Computed values

Formula	Space group	Theory	Volume [Å³/atom]
Y2Pd4SnSi3	Amm2, orthorhombic	PET-OMat-S (machine-learned potential)	18.5